Simulation summary

- o-HfO2 [Pca21], lanthanum substituting for hafnium (La_Hf), charge 0, spin 1/2, about C1 symmetry, nucleus: La with 8 O at 2.29 to 2.97 Å, part of the defect, 2.32 Å from the atom with the most spin: HSE06 (remark: a lower, rearranged state exists; the electron may be partly the host's own; the isotropic part lacks core polarization) ¹³⁹La isotropic hyperfine coupling constant 120 MHz, anisotropic ¹³⁹La hyperfine coupling constant b (A∥ = a + 2b) 50.5 MHz
- hexagonal La2O3 [P-3m1], F on O's site next to a vacancy of O, charge -1, spin 1, on the O site with 6 La at a mean 2.73 Å and the O site with 4 La at a mean 2.39 Å, about Cs symmetry, nucleus: La with 6 O at 2.31 to 2.75 Å and 1 F at 2.93 Å, 3.71 Å from the atom with the most spin: DD-PBE0 on HSE06 geometries (remark: hardly checked against measurements for such a metal; the orbital term is left out, and may be large; the isotropic part lacks core polarization) ¹³⁹La isotropic hyperfine coupling constant 93.4 MHz, anisotropic ¹³⁹La hyperfine coupling constant b (A∥ = a + 2b) 10.4 MHz
- HfZrO4 [Pc], La on Hf's site next to Ta on Hf's site, polar orthorhombic phase, Hf and Zr in alternate (001) planes, charge +1, spin 1/2, about C1 symmetry, nucleus: La with 8 O at 2.29 to 2.96 Å, part of the defect, 2.32 Å from the atom with the most spin: PBEsol on HSE06 geometries (remark: a lower, rearranged state exists; the isotropic part lacks core polarization) ¹³⁹La isotropic hyperfine coupling constant 65.9 MHz, anisotropic ¹³⁹La hyperfine coupling constant b (A∥ = a + 2b) 51.8 MHz
- ZrSiO4 [I41/amd], complex formed by lanthanum substituting for zirconium and a missing oxygen atom (La_Zr–V_O), charge 0, spin 1/2, about Cs symmetry, nucleus: La with 7 O at 2.31 to 2.45 Å, part of the defect, 3.62 Å from the atom with the most spin: PBEsol on HSE06 geometries (remark: this charge is never the stable one; the isotropic part lacks core polarization) ¹³⁹La isotropic hyperfine coupling constant 102 MHz, anisotropic ¹³⁹La hyperfine coupling constant b (A∥ = a + 2b) 26.1 MHz
- HfSiO4 [I41/amd], lanthanum substituting for hafnium (La_Hf), charge +1, spin 1, about C1 symmetry, nucleus: La with 8 O at 2.31 to 2.46 Å, part of the defect, 4.84 Å from the atom with the most spin: r2SCAN on HSE06 geometries (remark: the defect's images may have set the spin's place; the isotropic part lacks core polarization) ¹³⁹La isotropic hyperfine coupling constant 16.8 MHz, anisotropic ¹³⁹La hyperfine coupling constant b (A∥ = a + 2b) -6.30 MHz